DFT results

Within r²SCAN, Ga4SiC4 in P63mc (+1.5% biaxial (0001) strain at constant perpendicular cell length) is found to have a computed smallest direct gap of 1.881 eV.
Ni2Cu7Sn3 in P3m1 was studied in DFT-LDA, where its density of states within about 0.4 eV of the Fermi level equals 0.321 states/eV per atom.
Within RPA@r2SCAN, Cr in Fm-3m is found to have an energy relative to the bcc structure of 373.6 meV/atom.
Within r²SCAN, Y6As2SbBi3 in C2/m is found to have a volume of 29 Å³ per atom.
Ti3Pd3Si2Ge in P-6 was studied in rSCAN (remark: doubtful: it includes the strain energy of another functional's geometry), where its formation energy equals -0.8 eV per atom.
Within GGA-PBEsol, ordered In0.6Ga0.4P in I-4m2 is found to have an electron effective mass of 0.07 electron masses.
Within rVV10, AgH4C2N3Se2 in P21/c (with the lattice vectors of AgH4C2N3S2) is found to have a hole mass (harmonic mean over directions) of 1.057 m_e.
Within r²SCAN, Ag3CuSe2 (silver copper selenide) in Ibam is found to have a formation energy of -0.1 eV per atom.
Within HSE, CsAlS2 (cesium aluminum sulfide) in C2/c (under uniaxial strain of -2.25% in the [010] direction, other dimensions fixed) is found to have a computed band gap of 4.6 eV.
Within EAM (force field), intermetallic FeAu9Cu2 in P4/mmm is found to have a bulk modulus of 165 GPa.
Within r²SCAN, ScGaMgO4 (scandium gallium magnesium oxide) in R3m is found to have a formation energy of -3.0 eV per atom.
GeSi5 in P2/c (biaxially strained by +3% in the (001) plane) was studied in BEEF-vdW, where its energy relative to the unstrained cell equals 17.93 meV/atom and its mean in-plane stress, positive in tension equals 4.438 GPa.